First-principles data

Q: What does GGA-PBEsol give for TiBaO3 (space group Amm2) (-1% biaxial strain in the (100) plane)?
A: The lowest optical phonon at the zone centre (negative if imaginary) is -152.3 cm⁻¹, the mean electronic relative permittivity is 6.237 and the long-wavelength refractive index (mean over directions) is 2.497.
As measured, unstrained TiBaO3 (P4mm) has an electronic permittivity of 5.76 (square of refractive index). As measured, unstrained TiBaO3 (orthorhombic, Amm2) has a refractive index of 2.395 (at 589 nm, least principal value).

Task: estimate the GGA-PBE result for an atomically thin sheet of Bi2MnSe4.
Answer: mean distance to the nearest neighbour 2.808 Å, height between the outermost atoms 10.13 Å, lattice constant a 4.091 Å and mean distance from the Se site to its 3 nearest neighbours 2.801 Å

Task: estimate the r²SCAN result for Sn3SiO8 (space group P2/m) (at 10 GPa).
Answer: mean electron mass 0.27 electron masses

Task: estimate the HSEsol result for an atomically thin sheet of CdF2 (+1.6% uniaxial strain along a shortest lattice vector).
Answer: calculated band gap 5.80 eV

Task: estimate the GGA-PBEsol result for AgPdRb2F6 (space group I4/mmm) (-3% uniaxial strain along [001]).
Answer: volume 15.9 Å³ per atom

Task: estimate the GGA-PBE result for wurtzite GaAs (space group P63mc).
Answer: calculated band gap 0.49 eV
As measured, GaAs (zincblende, F-43m) has a band gap of 1.43 eV.

Q: What does GGA-PBE give for Ru2PbSrO6 (space group I-42m)?
A: The volume is 12.5 Å³ per atom.

Q: What does GGA-PBEsol give for Pt2CuHg (space group Fm-3m)?
A: The density of states within about 0.2 eV of the Fermi level is 0.251 states/eV per atom and the mean Fermi velocity is 7.801 10⁵ m/s.

Task: estimate the LDA result for CuS2 (space group Pnnm) (remark: doubtful: it includes the strain energy of another functional's geometry).
Answer: energy of formation -0.30 eV per atom

Task: estimate the GGA-PBEsol result for ZrHfN (space group Cmmm) (at 16 GPa).
Answer: longest distance from Zr to its first shell of neighbours 2.201 Å and change in volume -6.753 %

Q: What does PBE+D3(BJ) give for ordered WS1.5Te0.5 (space group P3m1) (-1.2% uniaxial strain along [1-100])?
A: The mean transverse strain is 0.195 %.

Task: estimate the GGA-PBEsol result for L10 FePt (space group P4/mmm).
Answer: density 15.56 g/cm³, mean distance to the nearest neighbour 2.657 Å, lattice constant a 2.683 Å, lattice constant c 3.721 Å and mean distance from the Fe site to its 12 nearest neighbours 2.666 Å
When it is measured, a = 2.719, c = 3.722 Å (ordered FePt, small tetragonal cell). When FePt (tetraferroplatinum, tetragonal, P4/mmm) is measured, the density is 15.16 g/cm³.

Q: What does PET-OMAD-S (machine-learned potential) give for MoZrS5 (space group Pm) (remark: without LO-TO splitting)?
A: The top optical phonon is 413 cm⁻¹.

Task: estimate the MACE-MPA-0 (machine-learned potential) result for ordered Sc0.5Ga0.5N (space group R-3m).
Answer: bulk modulus 207 GPa

Task: estimate the SevenNet-l3i5 (machine-learned potential) result for ordered AlP0.5Sb0.5 (space group R-3m).
Answer: volume 19.6 Å³ per atom

Task: estimate the r²SCAN result for Al2In2AsPSb2 (space group Pmm2).
Answer: calculated band gap 0.48 eV

Task: estimate the SCAN result for PdSe (space group P42/m).
Answer: density of states within about 0.4 eV of the Fermi level 0.139 states/eV per atom

Q: What does GGA-PBE give for IrNi3Si8 (space group Cmmm)?
A: The energy of formation is -0.39 eV per atom.

Q: What does SevenNet-l3i5 (machine-learned potential) give for Al2GaSbAs2 (space group I-4m2) (at 4 GPa)?
A: The volume is 24.5 Å³ per atom.

Task: estimate the PBE+D3 result for cubic CdS (space group F-43m).
Answer: calculated smallest direct gap 1.284 eV
In the lab, it shows a band gap of 2.42 eV (sphalerite, 298 K).

Q: What does LDA give for an atomically thin sheet of MoTe2?
A: The mean distance to the nearest neighbour is 2.694 Å, the height between the outermost atoms is 3.600 Å, the lattice constant a is 3.471 Å and the mean distance from the Te site to its 3 nearest neighbours is 2.694 Å.

Task: estimate the PET-OMat-S (machine-learned potential) result for Na2Re2AsP (space group P4mm) (+1.5% biaxial strain in the (001) plane).
Answer: energy relative to the unstrained cell 3.571 meV/atom and mean in-plane stress, positive in tension 2.000 GPa

Task: estimate the LDA result for paraelectric NbLiO3 (space group R-3c) (at 4.5 GPa) (remark: doubtful).
Answer: hole mass (harmonic mean over directions) 1.671 m_e

Q: What does GGA-PBE give for TiPbY2O6 (space group R32) (remark: doubtful: it includes the strain energy of another functional's geometry)?
A: The energy of formation is -2.65 eV per atom.